Computed values

According to LDA on r2SCAN+rVV10 geometries, a free film of body-centred tetragonal (P42/mnm) ZnO (with water at a chemical potential of -1.5 eV from a free molecule's energy at 0 K, from bulk and surface energies alone) (remark: the same calculation in r2SCAN+rVV10 missed its lab check; rough under about 2 nm) has a thickness below which it is more stable than the wurtzite (P63mc) phase (at that phase's density) of 0.67 nm.